| Crystal | Symmetry | System | Functional | Mean outward shift of the defect site's first shell of neighbours [Å] | Largest shift of a host atom [Å] |
|---|---|---|---|---|---|
| ordered Sc0.75In0.25N | Pmmm, no. 47 | neutral nitrogen vacancy defect (VN) (site 3 of 3), 32 atoms/cell | r2SCAN | 0.032 | 0.129 |
| Ba2SrTi3O9 | P4mm, no. 99 | neutral oxygen vacancy defect (VO) (site 6 of 6), 30 atoms/cell | PBE | 0.382 | 0.382 |
| Ba3Ac | P63/mmc, no. 194 | neutral barium vacancy defect (VBa), 24 atoms/cell | r2SCAN | -0.050 | 0.346 |
| ordered CdSnS0.5Se1.5 | R3m, no. 160 | neutral cadmium vacancy defect (VCd) (next to 3 S and 3 Se), 32 atoms/cell | LDA | 0.150 | 0.200 |
| InAlO3 | P63/mmc, no. 194 | neutral indium vacancy defect (VIn), 30 atoms/cell | PBEsol | 0.233 | 0.234 |
| Fe6PtPd | P4/mmm, no. 123 | neutral platinum on the palladium site (PtPd), 32 atoms/cell | PBEsol | 0.001 | 0.010 |
| GeSb2S4 | R3m, no. 160 | neutral sulfur vacancy defect (VS) (site 1 of 4), 28 atoms/cell | rev-vdW-DF2 | 0.101 | 0.878 |
| MgCrO4 | Cmcm, no. 63 | neutral magnesium on the chromium site (MgCr), 36 atoms/cell | PBEsol | 0.038 | 0.690 |
| ordered Ta0.25Nb0.75As0.25P0.75 | Cm, no. 8 | neutral phosphorus vacancy defect (VP) (site 3 of 3), 24 atoms/cell | r2SCAN | 0.024 | 0.051 |
| Al2PAs | Cm | neutral As vacancy (site 3 of 3), 48-atom cell | PBEsol | -0.276 | 0.378 |
| Zn3In2S6 | P3m1, no. 156 | neutral indium vacancy defect (VIn) (6-fold site), 33 atoms/cell | r2SCAN+D3(BJ) | -0.056 | 0.163 |
| LiCrAsBr | P3m1, no. 156 | neutral chromium on the lithium site (CrLi), 36 atoms/cell | PBE | -0.002 | 0.132 |
| ordered SnS1.5Se0.5 | P3m1, no. 156 | neutral selenium vacancy defect (VSe), 24 atoms/cell | PBE+D3(BJ) | -0.001 | 0.622 |
| α-PbO2-type GeO2 | - | neutral oxygen vacancy defect (VO), 24 atoms/cell | PBEsol | -0.054 | 0.348 |
| LuBi2O4Cl | P4/mmm, no. 123 | neutral bismuth on the lutetium site (BiLu), 32 atoms/cell | PBE | 0.108 | 0.109 |
| Ga5AlAs6 | P1, no. 1 | neutral arsenic on the gallium site (AsGa) (site 3 of 5), 24 atoms/cell | PBEsol | 0.084 | 0.123 |